Computed values

We ran HSE on neutral V_S (site 3 of 5) in Cd5ZnS5Te (Cm, #8) (36 atoms/cell) and found that its calculated largest gap near EF is 1.771 eV and its calculated energy separation between the highest filled and lowest empty states is 1.771 eV. We ran PET-MAD-S 1.6 (machine-learned potential) on Y2Ir3Ga (P63/mmc, #194) and found that its average volume per atom is 17.8 Å3/atom. We ran DFT-LDA on YZr2Ga (Cmcm) and found that its density of states within about 0.2 eV of the Fermi energy is 1.136 states/eV per atom. We ran HSE on PbSb2O6-type CaSb2O6 (P-31m) and found that its enthalpy of formation is -1.96 eV/atom. When Ca2RuRhO6 (C2/m, #12) is calculated with GGA-PBEsol, the lowest Γ-point phonon frequency excluding acoustic modes (imaginary reported as negative) is 86.90 cm-1. We ran r²SCAN on In3Ge (I4/mmm, #139) (remark: doubtful: the cell and its end members may not have kept one structure) and found that its mixing energy relative to In and Ge in the I4/mmm structure is 14.98 meV/atom. When the (110) face of TiNb2V (F-43m, #216) (4.5 Å thick film) is calculated with BEEF-vdW, the density of states within about 0.2 eV of the Fermi energy is 1.492 states/eV per atom, the spin polarisation of the electronic states near the Fermi level is 7.23 % and the maximum atom-resolved spin moment is 1.272 μB. When ordered Sc4SnSe1.5S1.5 (C2/m, #12) is calculated with PET-MAD-S 1.6 (machine-learned potential), the compression modulus is 74 GPa. We ran DFT-LDA on Na_Ca in C15 CaPd2 (dopant: Na, 25%) and found that its density of states within about 0.4 eV of the Fermi energy is 0.486 states/eV per atom. When the (100) surface of LaAg2Sn2 (I4/mmm) (6.8 Å film) is calculated with DFT-LDA (remark: doubtful: it includes the strain energy of another functional's geometry), the surface formation energy is 1.18 J m⁻². We ran HSE on Ge_Pt (next to 11 Pt and 1 Ti) in TiPt8 (I4/mmm, #139) (dopant: Ge, 4.17%) and found that its density of states within about 0.4 eV of the Fermi energy is 0.556 states/eV per atom. When a (100) film of Pt2Al (about 11 Å thick, with Ir for the outermost Pt) is calculated with HISS, the electron work function is 4.69 eV. We ran r2SCAN+D3(BJ) on the (010) face of SrCa5Se6 (C2/m, #12) (18.9 Å thick film) and found that its calculated lowest direct bandgap is 2.066 eV. We ran EAM (force field) on CoNiCu3 (R3m, #160) and found that its lowest Γ-point phonon frequency excluding acoustic modes (imaginary reported as negative) is 70.22 cm-1. We ran BEEF-vdW on the (110) face of IrPdCuGa (F-43m, #216) (10.6 Å thick film) (remark: doubtful: it includes the strain energy of another functional's geometry) and found that its surface formation energy is 1.53 J m⁻². When Co2CuAl4 (I4/mmm, #139) is calculated with EAM (force field), the average volume per atom is 14.2 Å3/atom.